Calculated properties

Calculations on tetragonal ZnAg2GeS4 [No. 121] with r2SCAN50 yield a volume per atom of 21.4 Å^3/atom.